Calculated properties

Q: What does HSE06 hybrid DFT give for the Si_{In} defect in hexagonal InN (charge state +1)?
A: The distance from Si to N (the nearest N) is 1.81 Å, the stretching force constant between Si and N (the nearest N) is 9.1 eV/Å², the distance from Si to N (the 2nd to 4th nearest N) is 1.82 Å and the stretching force constant between Si and N (the 2nd to 4th nearest N) is 8.0 eV/Å².